1. bare Ru(0001), tricarbonyl(trimethylenemethane)ruthenium adsorbed on a full inhibitor layer of (dimethylamino)trimethylsilane (bound by SiMe3(NMe2) → SiC5H14N* + ½ H2; 1.9 per nm²), less one molecule per cell,, 1.57 nm² cell: r2SCAN+rVV10 shortest Ru_mol···Ru_surf contact 2.62 Å, d_min(C_molecule–Ru_surface) 1.95 Å, vertical distance of the precursor's Ru above the undisturbed layer's highest heavy atom -2.3 Å, net molecular charge in the adsorbed state (Bader partitioning) -1.38 e